Simulation summary

At the transition-state theory on HSE06-D3(BJ)//r2SCAN+rVV10 level, the etch step (*O)3SiF + HCl(g) + H2O(g) → (*O)2SiClF + *OH + H2O(g) (HCl breaking the Si-O back bond, with H2O as the proton's relay) on (101)-oriented α-cristobalite SiO2 with 4.9 single surface silanol groups per square nanometer (1.63 nm² surface cell) (remark: r2SCAN+rVV10 missed its lab check on barriers; a higher saddle may lie on the way; a proton is already shared or passed in the adsorbed state; the products lie above the transition state; this method's largest rise lies between other states) shows a log₁₀[k(25 °C)/s⁻¹] for reaction from the adsorbed complex of -18.5 and a log₁₀[k(250 °C)/s⁻¹] for reaction from the adsorbed complex of -4.6. At the HSE06 on r2SCAN geometries level, a Zn atom (bonded to 4 O; 3.82 Å from the defect) at interstitial H (charge +1; as a hydroxyl; nearest metals Zn at 2.3 Å, Ga at 2.4 Å, Zn at 2.5 Å, Ga at 2.7 Å and Ga at 3.2 Å) in amorphous Ga-Zn oxide (Ga:Zn = 2:1) (remark: such values missed their lab check; a learned potential made the glass; includes a lasting rearrangement of the glass) shows a ⁶⁷Zn quadrupole coupling C_Q (eQV_zz/h) of 23.1 MHz. According to HSE06 on r2SCAN geometries, heavily doped InGaZnO4 (R3m) in which 1.4×10²¹ vanadium atoms per cm³ replace 11.1% of the indium atoms (crystalline, Ga and Zn in distinct layers, ordered neutral dopants, lattice constants fixed at pristine r2SCAN values, dopant site symmetry m, SOC neglected) (remark: not checked against measurements; another form is close in energy, and other methods may prefer it; the relaxation didn't fully converge) has a magnetic moment per dopant atom of 2 μ_B, an atom-resolved magnetic moment M(V) of 1.89 μ_B and a magnetization on the sites adjacent to V of -0.06 μ_B. At the HSE06 level, iron on the gallium site near the interface of Si3N4 on polar-face GaN (at a depth of 3.2 Å in GaN, measured from interface 1 between its Ga face (0001) and Si3N4) (remark: one site in one model) shows a thermodynamic charge-state transition energy (0/-1) from the valence band top of GaN of 2.45 eV. According to RPBE on r2SCAN geometries, K migration by the vacancy mechanism in HfB2 in P6/mmm (on Hf's site, paired with a vacancy of Hf, rich limits set by the pure elements or spontaneous vacancies, ignoring other compounds) (remark: the same calculation in r2SCAN missed its lab check; may not be converged with the cell's size; diffusion in real samples may be far faster) has an activation energy for diffusion including vacancy formation in the hafnium-rich limit of 10.07 eV and an activation energy for diffusion including vacancy formation in the boron-rich limit of 7.13 eV. According to LAK on r2SCAN geometries, an O atom (bonded to 3 In and 1 Zn; 3.21 Å from the defect) at interstitial H (charge -1; as a hydroxyl; nearest metals In at 2.3 Å, Zn at 2.4 Å, In at 2.5 Å, In at 2.7 Å and In at 2.9 Å) in amorphous phase of In-Ga-Zn-O with 10:1:1 cation stoichiometry (remark: such values missed their lab check; a learned potential made the glass; it may ionize in a larger cell; metals trap two of the electrons, and in HSE06 such forms are almost never as stable as charge +1; includes a lasting rearrangement of the glass; the sign means little, as η is near 1) has a nuclear quadrupole coupling constant C_Q of ¹⁷O of -2.84 MHz. At the PBEsol on HSE06 geometries level, a Li substitutional on Zr in monoclinic ZrO2 in P2_1/c (charge -2, spin 1/2, about C1 symmetry, nucleus: O with 2 Zr at 1.96 to 1.99 Å and 1 Li at 2.15 Å, 2.82 Å from the atom with the most spin) (remark: this charge is never the stable one) shows a ¹⁷O isotropic hyperfine coupling constant of -3.81 MHz, a uniaxial hyperfine constant b of the oxygen-17 nucleus (A∥ = a + 2b) of -8.61 MHz, a ¹⁷O quadrupole coupling constant of 1.22 MHz and a ∫(ρ↑ − ρ↓) dV over the atom's Voronoi cell of 0.054 electrons. According to transition-state theory with Eckart tunneling on r2SCAN-D4//ωB97X-D3(BJ), the gas-phase reaction HfCpCl3 + cyclo[OSiH2OSiH2OSiH2OSiH2] → Hf(OSiH2OSiH2OSiH2OSiH2(cyclo[CHCHCHCHCH]))Cl3 (second reactant: a molecular model of a siloxane ring of four Si; surface modeled: silica) (remark: not checked against measurements; another of the model's groups binds in the highest saddle, which may lie too low) has a log10 k_HPL at 100 °C (k in cm³/molecule/s) of -39.2, a log10 k_HPL at 200 °C (k in cm³/molecule/s) of -34.5, a log10 k_HPL at 300 °C (k in cm³/molecule/s) of -31.4 and a log10 k_HPL at 400 °C (k in cm³/molecule/s) of -29.1.